Simulation summary

orthorhombic titanium nitride Ti₂N in Cmcm, orthorhombic | DFT-PBEsol | bulk modulus B 166 GPa
Cd5Te4Se in I-4 | r2SCAN+rVV10 | bulk modulus B 45 GPa
ZrMo2O8 in P-31c | G0W0 from r2SCAN | calculated G0W0 band gap 5.18 eV
CoSi26C27 in F-43m | DFT-r2SCAN | V/N 10.4 A^3/atom
orthorhombic Sc₂H₃As₃O₉ in Pnma, orthorhombic | DFT-r2SCAN | V/N 12.8 A^3/atom
monoclinic Zr₉O₂N₄ in C2/m, monoclinic | DFT-PBEsol | bulk modulus B 192 GPa
monoclinic CuAgGeSe₃(001) surface in Cc, monoclinic | DFT-r2SCAN | surface formation energy 0.36 J m⁻²
Y2NiZn in Fm-3m | DFT-r2SCAN | V/N 20.8 A^3/atom
orthorhombic palladium selenide Pd₂Se₃ in Pmmn, orthorhombic | optB86b-vdW | barrier height for layer gliding 3.46 meV Å⁻² | sliding energy barrier (higher value if there are two interlayer gaps) 3.46 meV Å⁻²
Ba2DyBiO6 in Fm-3m | DFT-HSE06 (remark: 4f levels left out) | calculated minimum direct energy gap 3.75 eV | calculated band gap with SOC 3.76 eV
orthorhombic InNbTe₂O₈(011) surface in Pca2₁, orthorhombic | r2SCAN+rVV10 | surface formation energy 1.07 J m⁻²
orthorhombic zirconium indium nitride Zr₇In₃N₂ in Cmmm, orthorhombic | DFT-r2SCAN | bulk modulus B 131 GPa
tetragonal vanadium telluride V₃Te₂ in I4/mmm, tetragonal | r2SCAN+rVV10 | max. atomic moment 1.40 μ_B | saturation magnetization 0.10 T | Fermi-level spin polarization magnitude 5 % | magnetic energy difference ΔE = E_other − EFM (lowest-energy other order) -21 meV per magnetic atom
orthorhombic zirconium nickel antimonide ZrNiSb in Pnma, orthorhombic | DFT-r2SCAN | ρ 8.45 g cm⁻³ | formation energy with respect to competing phases 42 meV atom⁻¹ | crystal binding energy relative to isolated atoms 4.98 eV per atom | N(EF) 0.48 per eV per atom
rhombohedral GdBN₂ in R-3c, rhombohedral | r2SCAN+rVV10 | V/N 11.4 A^3/atom
tetragonal silver gallium telluride AgGaTe₂ in I-42d, tetragonal, Sb incorporated on the Te sublattice (Sb_Te) | r2SCAN+rVV10, against HSE06's band edges | depth ΔE of the deepest defect level from the closer of Ec and Ev 0.43 eV | dopant acceptor level above the VBM 0.43 eV
monoclinic calcium yttrium telluride CaY₂Te₄ in P2/m, monoclinic | DD-r2SCANH with spin-orbit coupling | DD-r²SCANH direct–fundamental gap difference Eg,dir − Eg 0.00 eV
monoclinic hafnium titanium nitride HfTi₅N₆ in C2/m, monoclinic | DFT-r2SCAN | ρ 7.03 g cm⁻³ | formation energy with respect to competing phases 21 meV atom⁻¹ | crystal binding energy relative to isolated atoms 6.79 eV per atom | N(EF) 0.41 per eV per atom
triclinic barium gold scandium fluoride Ba₄Au₇ScF₃₂ in P1, triclinic | DFT-r2SCAN | V/N 16.8 A^3/atom
orthorhombic titanium tantalum nitride TiTaN(111) surface in Cmmm, orthorhombic | DFT-r2SCAN | WF 3.33 eV
triclinic strontium magnesium hafnium oxide SrMgHf₇O₁₆ in P1, triclinic, without spin polarization | PBE0 | calculated minimum direct energy gap 6.34 eV | ρ 8.73 g cm⁻³
orthorhombic GdMg₂Ir intermetallic in Cmcm, orthorhombic, (041) face | DFT-r2SCAN | WF 2.78 eV
hcp Ni(20-21) surface in P6₃/mmc, hexagonal | DFT-r2SCAN | WF 4.75 eV [experimental value: Ni (Fm-3m): work function 4.91 eV (approximate, photoelectric threshold)]
monoclinic silver tin telluride Ag₃SnTe₃(10-1) surface in P2₁/c, monoclinic | DFT-r2SCAN | surface formation energy 0.19 J m⁻²
monoclinic TmSb₁₅Br₄₈(010) surface in Cm, monoclinic | r2SCAN+rVV10 | surface formation energy 0.22 J m⁻²
monoclinic barium platinum arsenide BaPt₄As₆ in C2/c, monoclinic | DFT-r2SCAN | lowest formation energy of an AB + BA antisite defect pair 3.42 eV
cubic ScMo intermetallic in Pm-3m, cubic | a calculation of the electrons' pair interaction (RPA screening on LDA's bands, with Morel-Anderson retardation) | μ* (ħω_ph = 25 meV) 0.16
SrLaCuS3 in Pnma | HSE06 with spin-orbit coupling | difference between the direct and fundamental band gaps (HSE06+SOC) 0.00 eV | decrease in the HSE06 bandgap on including SOC 0.00 eV
monoclinic GaInO₃ in C2/m, monoclinic | r2SCAN+rVV10 | shear modulus of elasticity 61 GPa | modulus of elasticity in tension 161 GPa
triclinic Al₁₀Sr₅Si₁₄O₄₈ in P1, triclinic | DFT-r2SCAN | V/N 13.6 A^3/atom
hexagonal CePt₂Au₃ intermetallic in P6/mmm, hexagonal | DFT-r2SCAN | ρ 15.65 g cm⁻³ | formation energy with respect to competing phases 86 meV atom⁻¹ | crystal binding energy relative to isolated atoms 4.85 eV per atom | N(EF) 0.23 per eV per atom
monoclinic palladium iridium oxide PdIrO₄(10-2) surface in P2/m, monoclinic | DFT-r2SCAN | surface formation energy 1.33 J m⁻²